According to B3LYP+SOC, the zirconium manganese cobalt germanide ZrMnCoGe [F-43m, cubic] (biaxially strained by +3% in the (001) plane) has a calculated direct gap E_g,dir of 1.524 eV, a strain energy E_s of 25.82 meV per atom and an avg. in-plane stress (+ = tension) of 9.456 GPa.